With HSE06, we obtain for TiMo2Pt in Ama2, #40 a computed band gap of 0.00 eV.